Calculated properties

Within PET-MAD-S 1.6 (machine-learned potential), hexagonal Ti$_3$ZnN$_2$ [P6$_3$/mmc, No. 194] is found to have a Hill-averaged shear modulus G$_H$ of 96.62 GPa, a Hill-averaged Young's modulus of 241.5 GPa, an elastic stiffness coefficient c$_{11}$ of 325.5 GPa, an elastic stiffness coefficient c$_{12}$ of 96.93 GPa, an elastic stiffness coefficient c$_{13}$ of 104.9 GPa and an elastic stiffness coefficient c$_{33}$ of 209.7 GPa. Within PET-OMat-S (machine-learned potential), orthorhombic CoPt$_3$Ni$_3$ [Imm2, No. 44] is found to have a Hill-averaged shear modulus G$_H$ of 82.63 GPa, a Hill-averaged Young's modulus of 218.8 GPa, a ν$_{VRH}$ of 0.324, a longitudinal acoustic velocity (polycrystalline average) of 4.616 km s⁻¹, a v$_t$ (polycrystal) of 2.355 km s⁻¹ and a Θ$_D$ (elastic) of 333.6 K.